{"compound": "NaNi2O4", "space_group": "R-3m", "method": "r2SCAN+rVV10", "volume [Å³ per atom]": 10.8}
{"compound": "BaCaAg", "space_group": "Pnma", "method": "r²SCAN", "volume [Å³ per atom]": 37.2}